cubic SrCaFeH6 in F-43m, no. 216 by GGA-PBEsol => VRH Poisson's ratio 0.231, polycrystalline P-wave velocity 5.647 km s⁻¹, vt (polycrystal) 3.338 km s⁻¹, Debye temperature from elastic wave velocities 508.2 K
Sr2TaO4 in I4/mmm, +3% uniaxial strain along [100] by PET-MAD-S 1.6 (machine-learned potential) => atomic volume 14.8 Å3/atom
tetragonal CoNiAl in I4mm, no. 107 by MACE-MPA-0 (machine-learned potential) => atomic volume 11.6 Å3/atom
cubic TaRhCu4 in F-43m, no. 216 by rSCAN (remark: doubtful: it includes the strain energy of another functional's geometry) => ΔEf -0.14 eV/atom
monoclinic Fe3Cu2Co2 in C2/m, no. 12 by GGA-PBEsol => ⟨dNN⟩ (Fe site, 12-fold coordination) 2.502 Å
orthorhombic BaSr3Cd4Bi4S2 in Amm2, no. 38 by AM05 (remark: doubtful) => D(E) averaged from about 0.4 eV below to about 0.4 eV above EF 0.359 states/eV per atom
tetragonal SrAuPb2Ge in I4mm, no. 107 by PET-OMAD-S (machine-learned potential) => elastic modulus C44 8.81 GPa, VRH Poisson's ratio 0.433
monoclinic PtPd3P in C2/m, no. 12, under biaxial strain of +2% in the (001) plane by r²SCAN => D(E) averaged from about 0.2 eV below to about 0.2 eV above EF 0.418 states/eV per atom, elastic strain energy 12.11 meV/atom, average of the two in-plane principal stresses (tension taken as positive) 6.111 GPa
monoclinic Sc2O3 in C2/m, no. 12 by HSE => calculated lowest direct bandgap 5.678 eV [measured: Sc2O3 (Ia-3): band gap = 5.7 eV]
Y2AuMg in Fm-3m by GGA-PBEsol => density 6.949 g/cc, mean nearest-neighbor separation 3.140 Å, unit-cell edge length a 7.253 Å, ⟨dNN⟩ (Mg site, 8-fold coordination) 3.140 Å
rhombohedral Na3LuCl6 in R-3, no. 148 by WC => ΔEf -2.10 eV/atom
orthorhombic Cr2Te2BrI in Pmm2, no. 25, AFM stacking of FM (010) layers by MS0 => D(E) averaged from about 0.4 eV below to about 0.4 eV above EF 0.115 states/eV per atom, maximum site-projected spin moment 3.012 μ_B
orthorhombic W4VB6 in Cmmm, no. 65 by LAK => D(E) averaged from about 0.4 eV below to about 0.4 eV above EF 0.350 states/eV per atom
monoclinic HfSn3S4Se4 in Pm, no. 6 by vdW-DF-cx (remark: doubtful: it includes the strain energy of another functional's geometry) => ΔEf -0.75 eV/atom
hexagonal URu3B2 in P6/mmm, no. 191 by GGA-PBEsol => D(E) averaged from about 0.2 eV below to about 0.2 eV above EF 0.643 states/eV per atom, DOS spin polarization near EF 24.64 %, maximum site-projected spin moment 1.303 μ_B
BaIrGeO6 in P312, -1% biaxial strain in the (0001) plane by GGA-PBEsol => calculated VBM–CBM gap 0.00 eV
tetragonal FeV2InN in P4/mmm, no. 123, moments aligned in the same direction by GGA-PBEsol => unit-cell edge length a 3.947 Å, unit cell dimension c 3.898 Å, density 7.834 g/cc, mean nearest-neighbor separation 2.124 Å
Pb5Mg2Se2Te5 in R3m, +0.5% biaxial strain in the (0001) plane by HSE => atomic volume 30.6 Å3/atom
AgMnTe2 in Cm by GGA-PBEsol => atomic volume 24.9 Å3/atom
CaMgTi4O8 in Amm2 by r2SCAN+D3(BJ) => D(E) averaged from about 0.4 eV below to about 0.4 eV above EF 0.416 states/eV per atom
MoO3 in Cmcm, -1% uniaxial strain along [100] by r2SCAN+rVV10 => unit-cell edge length a 3.712 Å, length of lattice vector b 13.99 Å, unit cell dimension c 3.740 Å, density 4.922 g/cc, mean nearest-neighbor separation 1.790 Å, minimum first-shell distance around O 1.669 Å [measured: unstrained MoO3 (Pnma): density = 4.7 g/cm³ (298 K)]
orthorhombic PbHfO3 in Amm2, no. 38, at the lattice parameters of PbTiO3 by PBEsol+U => harmonic average of the effective mass of holes over crystal directions 0.435 mₑ
monoclinic CuAuBi2Te6 in Cm, no. 8, +0.8% [001] uniaxial strain by r²SCAN => calculated lowest direct bandgap 0.360 eV
hexagonal LuAu2 in P6/mmm, no. 191 by HSE => atomic volume 21.1 Å3/atom
monoclinic Ag4Hg2Sn2SeS3Te4 in Cm, no. 8, under 2 GPa pressure by HSE => calculated VBM–CBM gap 0.80 eV
triclinic In4Ta2O11 in P-1, no. 2, at the lattice parameters of Bi4Ta2O11 by GGA-PBEsol => calculated VBM–CBM gap 1.36 eV
tetragonal Ta2FeSi2 in P4/mbm, no. 127, under 8 GPa pressure by PBEsol+DMFT => largest screened d-shell local moment in the paramagnetic phase 0.100 μ_B, largest instantaneous d-shell magnetic moment 1.675 μ_B, quasiparticle mass enhancement factor m*/mb 1.097
orthorhombic BaPbTi2O6 in Amm2, no. 38 by GGA-PBEsol => ΔEf -2.84 eV/atom
tetragonal Nb7Cu in I4/mmm, no. 139, +5.4% [001]/[100] shear strain by r²SCAN => mean nearest-neighbor separation 2.739 Å, minimum first-shell distance around Cu 2.763 Å, maximum distance from Cu to its first-shell neighbors 2.865 Å
cubic CS2 in Pa-3, no. 205 by r2SCAN+rVV10 => atomic volume 26.0 Å3/atom
monoclinic C4H7BrClNS2 in Cc, no. 9 by PBEsol+D3(BJ) => calculated VBM–CBM gap 2.36 eV
K2CdSn in Cmcm by DFT-LDA => atomic volume 33.8 Å3/atom